First-principles data

* trigonal MgZn₂O₃ (magnesium zinc oxide) (P3̄m1), (0001) plane strained biaxially by -0.8%: WC strain-induced change in total energy 1.169 meV/atom, direction-averaged in-plane stress σip (positive for tension) -2.676 GPa
* orthorhombic HfCoSi (hafnium cobalt silicide) (Pnma), (010) plane strained biaxially by -1%: MACE-MPA-0 (machine-learned potential) strain-induced change in total energy 2.343 meV/atom, direction-averaged in-plane stress σip (positive for tension) -2.635 GPa